gaseous La(OAc)3, name: tris(acetato)lanthanum
functional: binary-encounter-Bethe (BEB) theory on Hartree-Fock orbitals with an ωB97M-V threshold
remark: not checked against measurements
ionization rate constant K_iz for Maxwellian electrons at T_e = 2 eV: 3.6e-16 m³/s
ionization rate constant K_iz for Maxwellian electrons at T_e = 3 eV: 3.3e-15 m³/s
ionization rate constant K_iz for Maxwellian electrons at T_e = 5 eV: 2.4e-14 m³/s
ionization rate constant K_iz for Maxwellian electrons at T_e = 10 eV: 1.4e-13 m³/s

gaseous HfMe2, name: dimethylhafnium
functional: binary-encounter-Bethe (BEB) theory on G0W0 levels//ωB97X-D3(BJ)
remark: not checked against measurements; the spin-orbit correction may lower a closed shell slightly too much
ionization rate constant K_iz for Maxwellian electrons at T_e = 2 eV: 2e-15 m³/s
ionization rate constant K_iz for Maxwellian electrons at T_e = 3 eV: 9e-15 m³/s
ionization rate constant K_iz for Maxwellian electrons at T_e = 5 eV: 3.6e-14 m³/s
ionization rate constant K_iz for Maxwellian electrons at T_e = 10 eV: 1.3e-13 m³/s

gaseous HfCp2Me, name: bis(cyclopentadienyl)(methyl)hafnium
functional: binary-encounter-Bethe (BEB) theory on G0W0 levels//ωB97X-D3(BJ)
remark: not checked against measurements
ionization rate constant K_iz for Maxwellian electrons at T_e = 2 eV: 2.9e-15 m³/s
ionization rate constant K_iz for Maxwellian electrons at T_e = 3 eV: 1.4e-14 m³/s
ionization rate constant K_iz for Maxwellian electrons at T_e = 5 eV: 6.5e-14 m³/s
ionization rate constant K_iz for Maxwellian electrons at T_e = 10 eV: 2.7e-13 m³/s

gaseous MoF5(SMe), name: pentafluoro(methanethiolato)molybdenum
functional: binary-encounter-Bethe (BEB) theory on G0W0 levels//ωB97X-D3(BJ)
remark: not checked against measurements
ionization rate constant K_iz for Maxwellian electrons at T_e = 2 eV: 1.5e-16 m³/s
ionization rate constant K_iz for Maxwellian electrons at T_e = 3 eV: 1.6e-15 m³/s
ionization rate constant K_iz for Maxwellian electrons at T_e = 5 eV: 1.3e-14 m³/s
ionization rate constant K_iz for Maxwellian electrons at T_e = 10 eV: 8.5e-14 m³/s

gaseous Fe(C4H6)(CO), name: (butadiene)(carbonyl)iron
functional: binary-encounter-Bethe (BEB) theory on Hartree-Fock orbitals with an ωB97M-V threshold
remark: not checked against measurements; spin-contaminated
ionization rate constant K_iz for Maxwellian electrons at T_e = 2 eV: 8.4e-16 m³/s
ionization rate constant K_iz for Maxwellian electrons at T_e = 3 eV: 4.5e-15 m³/s

gaseous ZnEt2(NMe3), name: diethyl(trimethylamine)zinc
functional: binary-encounter-Bethe (BEB) theory on G0W0 levels//ωB97X-D3(BJ)
remark: not checked against measurements
ionization rate constant K_iz for Maxwellian electrons at T_e = 2 eV: 8.7e-16 m³/s
ionization rate constant K_iz for Maxwellian electrons at T_e = 3 eV: 6.1e-15 m³/s
ionization rate constant K_iz for Maxwellian electrons at T_e = 5 eV: 3.7e-14 m³/s
ionization rate constant K_iz for Maxwellian electrons at T_e = 10 eV: 1.9e-13 m³/s

gaseous CrS, name: chromium monosulfide
functional: binary-encounter-Bethe (BEB) theory on G0W0 levels//ωB97X-D3(BJ)
remark: not checked against measurements; spin-contaminated
ionization rate constant K_iz for Maxwellian electrons at T_e = 2 eV: 8.8e-16 m³/s
ionization rate constant K_iz for Maxwellian electrons at T_e = 3 eV: 5e-15 m³/s
ionization rate constant K_iz for Maxwellian electrons at T_e = 5 eV: 2.3e-14 m³/s
ionization rate constant K_iz for Maxwellian electrons at T_e = 10 eV: 8.9e-14 m³/s

gaseous SnS, name: tin monosulfide
functional: binary-encounter-Bethe (BEB) theory on G0W0 levels//ωB97X-D3(BJ)
remark: not checked against measurements
ionization rate constant K_iz for Maxwellian electrons at T_e = 2 eV: 6.9e-16 m³/s
ionization rate constant K_iz for Maxwellian electrons at T_e = 3 eV: 4.5e-15 m³/s
ionization rate constant K_iz for Maxwellian electrons at T_e = 5 eV: 2.3e-14 m³/s
ionization rate constant K_iz for Maxwellian electrons at T_e = 10 eV: 9e-14 m³/s

gaseous Sn(OAc)2, name: bis(acetato)tin
functional: binary-encounter-Bethe (BEB) theory on G0W0 levels//ωB97X-D3(BJ)
remark: not checked against measurements
ionization rate constant K_iz for Maxwellian electrons at T_e = 2 eV: 3.7e-16 m³/s
ionization rate constant K_iz for Maxwellian electrons at T_e = 3 eV: 3.2e-15 m³/s
ionization rate constant K_iz for Maxwellian electrons at T_e = 5 eV: 2.2e-14 m³/s
ionization rate constant K_iz for Maxwellian electrons at T_e = 10 eV: 1.2e-13 m³/s

gaseous TePh2, name: diphenyltellurium
functional: binary-encounter-Bethe (BEB) theory on G0W0 levels//ωB97X-D3(BJ)
remark: not checked against measurements
ionization rate constant K_iz for Maxwellian electrons at T_e = 2 eV: 2e-15 m³/s
ionization rate constant K_iz for Maxwellian electrons at T_e = 3 eV: 1.2e-14 m³/s
ionization rate constant K_iz for Maxwellian electrons at T_e = 5 eV: 6.1e-14 m³/s
ionization rate constant K_iz for Maxwellian electrons at T_e = 10 eV: 2.7e-13 m³/s

gaseous V(NCO)4, name: tetrakis(isocyanato)vanadium
functional: binary-encounter-Bethe (BEB) theory on Hartree-Fock orbitals with an ωB97M-V threshold
remark: not checked against measurements; its ionization threshold is unsure
ionization rate constant K_iz for Maxwellian electrons at T_e = 2 eV: 1.6e-16 m³/s
ionization rate constant K_iz for Maxwellian electrons at T_e = 3 eV: 1.6e-15 m³/s
ionization rate constant K_iz for Maxwellian electrons at T_e = 5 eV: 1.3e-14 m³/s
ionization rate constant K_iz for Maxwellian electrons at T_e = 10 eV: 8.9e-14 m³/s

gaseous SbH2(iPr), name: dihydrido(isopropyl)antimony
functional: binary-encounter-Bethe (BEB) theory on G0W0 levels//ωB97X-D3(BJ)
remark: not checked against measurements
ionization rate constant K_iz for Maxwellian electrons at T_e = 2 eV: 5.4e-16 m³/s
ionization rate constant K_iz for Maxwellian electrons at T_e = 3 eV: 4e-15 m³/s
ionization rate constant K_iz for Maxwellian electrons at T_e = 5 eV: 2.4e-14 m³/s
ionization rate constant K_iz for Maxwellian electrons at T_e = 10 eV: 1.1e-13 m³/s

gaseous VO2Br, name: bromodioxovanadium
functional: binary-encounter-Bethe (BEB) theory on G0W0 levels//ωB97X-D3(BJ)
remark: not checked against measurements
ionization rate constant K_iz for Maxwellian electrons at T_e = 2 eV: 1.8e-16 m³/s
ionization rate constant K_iz for Maxwellian electrons at T_e = 3 eV: 1.8e-15 m³/s
ionization rate constant K_iz for Maxwellian electrons at T_e = 5 eV: 1.3e-14 m³/s
ionization rate constant K_iz for Maxwellian electrons at T_e = 10 eV: 6.9e-14 m³/s

gaseous C2F3Cl, name: chlorotrifluoroethylene
functional: binary-encounter-Bethe (BEB) theory on G0W0 levels//ωB97X-D3(BJ)
remark: not checked against measurements
ionization rate constant K_iz for Maxwellian electrons at T_e = 2 eV: 1.1e-16 m³/s
ionization rate constant K_iz for Maxwellian electrons at T_e = 3 eV: 1e-15 m³/s
ionization rate constant K_iz for Maxwellian electrons at T_e = 5 eV: 7.9e-15 m³/s
ionization rate constant K_iz for Maxwellian electrons at T_e = 10 eV: 5e-14 m³/s

gaseous OsH2, name: osmium dihydride
functional: binary-encounter-Bethe (BEB) theory on G0W0 levels//ωB97X-D3(BJ)
remark: not checked against measurements
ionization rate constant K_iz for Maxwellian electrons at T_e = 2 eV: 7.5e-16 m³/s
ionization rate constant K_iz for Maxwellian electrons at T_e = 3 eV: 4.4e-15 m³/s
ionization rate constant K_iz for Maxwellian electrons at T_e = 5 eV: 2.1e-14 m³/s
ionization rate constant K_iz for Maxwellian electrons at T_e = 10 eV: 8.3e-14 m³/s

gaseous Se(SiMe3)Cl, name: chloro(trimethylsilyl)selenium
functional: binary-encounter-Bethe (BEB) theory on G0W0 levels//ωB97X-D3(BJ)
remark: not checked against measurements
ionization rate constant K_iz for Maxwellian electrons at T_e = 2 eV: 6.9e-16 m³/s
ionization rate constant K_iz for Maxwellian electrons at T_e = 3 eV: 5.2e-15 m³/s
ionization rate constant K_iz for Maxwellian electrons at T_e = 5 eV: 3.2e-14 m³/s
ionization rate constant K_iz for Maxwellian electrons at T_e = 10 eV: 1.6e-13 m³/s

gaseous SbH2Me, name: dihydrido(methyl)antimony
functional: binary-encounter-Bethe (BEB) theory on G0W0 levels//ωB97X-D3(BJ)
remark: not checked against measurements
ionization rate constant K_iz for Maxwellian electrons at T_e = 2 eV: 4e-16 m³/s
ionization rate constant K_iz for Maxwellian electrons at T_e = 3 eV: 2.9e-15 m³/s
ionization rate constant K_iz for Maxwellian electrons at T_e = 5 eV: 1.7e-14 m³/s
ionization rate constant K_iz for Maxwellian electrons at T_e = 10 eV: 7.6e-14 m³/s

gaseous VO(OH), name: hydroxooxovanadium
functional: binary-encounter-Bethe (BEB) theory on G0W0 levels//ωB97X-D3(BJ)
remark: not checked against measurements
ionization rate constant K_iz for Maxwellian electrons at T_e = 2 eV: 2.4e-16 m³/s
ionization rate constant K_iz for Maxwellian electrons at T_e = 3 eV: 1.8e-15 m³/s
ionization rate constant K_iz for Maxwellian electrons at T_e = 5 eV: 1.1e-14 m³/s
ionization rate constant K_iz for Maxwellian electrons at T_e = 10 eV: 5.5e-14 m³/s

gaseous MoOCl(NEtMe), name: chloro(ethylmethylamido)oxomolybdenum
functional: binary-encounter-Bethe (BEB) theory on G0W0 levels//ωB97X-D3(BJ)
remark: not checked against measurements; a ground state's spin is unsure
ionization rate constant K_iz for Maxwellian electrons at T_e = 2 eV: 6.4e-16 m³/s
ionization rate constant K_iz for Maxwellian electrons at T_e = 3 eV: 4.8e-15 m³/s
ionization rate constant K_iz for Maxwellian electrons at T_e = 5 eV: 3e-14 m³/s
ionization rate constant K_iz for Maxwellian electrons at T_e = 10 eV: 1.5e-13 m³/s

gaseous CH2(SiCl3)2, name: bis(trichlorosilyl)methane
functional: binary-encounter-Bethe (BEB) theory on G0W0 levels//ωB97X-D3(BJ)
remark: not checked against measurements
ionization rate constant K_iz for Maxwellian electrons at T_e = 2 eV: 3.8e-16 m³/s
ionization rate constant K_iz for Maxwellian electrons at T_e = 3 eV: 4.2e-15 m³/s
ionization rate constant K_iz for Maxwellian electrons at T_e = 5 eV: 3.3e-14 m³/s
ionization rate constant K_iz for Maxwellian electrons at T_e = 10 eV: 1.9e-13 m³/s

gaseous SiMe2(OSiMe3)2, name: octamethyltrisiloxane
functional: binary-encounter-Bethe (BEB) theory on G0W0 levels//ωB97X-D3(BJ)
remark: not checked against measurements
ionization rate constant K_iz for Maxwellian electrons at T_e = 2 eV: 6.4e-16 m³/s
ionization rate constant K_iz for Maxwellian electrons at T_e = 3 eV: 6.2e-15 m³/s
ionization rate constant K_iz for Maxwellian electrons at T_e = 5 eV: 4.6e-14 m³/s
ionization rate constant K_iz for Maxwellian electrons at T_e = 10 eV: 2.6e-13 m³/s